DFT results

HISS gives the (010) surface of InGaSe3 (space group Cc) (17.9 Å film) an ionisation energy of 6.76 eV.
MACE-MPA-0 (machine-learned potential) gives monoclinic Rb2SrZn2S4 (space group C2/m) a formation energy per atom of -1.24 eV/atom.